Simulation summary

ferroelectric orthorhombic HfO<sub>2</sub>, N<sub>O</sub>–Mg<sub>Hf</sub>, charge +2, at a 3-fold site of O, C1 symmetry, local vibrational mode: the 2nd highest of 2, an asymmetric O-N-O stretch by r2SCAN -> kinetic energy distribution (KED) fraction for the N atom in the defect 0.59, mode kinetic energy fraction on O at 1.37 Å from the defect's N 0.21, mode kinetic energy fraction on O at 1.35 Å from the defect's N 0.14
wurtzite GaN (P63mc), Al on Ga's site next to a vacancy of Ga, charge -2, C1 symmetry, local vibrational mode: the 5th highest of 5 found about its light atoms, in a phonon gap by r2SCAN -> kinetic energy distribution (KED) fraction for the Al atom in the defect 0.33, fractional contribution of a nearby nitrogen atom to the kinetic energy of the mode (greater of 2 such contributions) 0.12, kinetic energy fraction of the mode localized on a Ga atom near the defect 0.08, fractional contribution of a nearby nitrogen atom to the kinetic energy of the mode (lesser of 2 such contributions) 0.06, mode kinetic energy fraction on N at 1.91 Å from the defect's Al 0.05, angle of the mode eigenvector to the crystallographic c axis at the defect's aluminum atom 16 degrees